Calculated properties

[EAM (force field)] CuAl2 (space group I4/mmm, tetragonal), under 3 GPa: lowest Γ-point phonon frequency excluding acoustic modes (imaginary reported as negative) = 223.6 cm^-1
[r2SCAN+D3(BJ)] GaAuSSe (space group Cm, monoclinic), -1% isotropic strain within the (001) plane: E(ε) − E(0) = 1.681 meV/atom, average in-plane normal stress (+ tensile, − compressive) = -1.158 GPa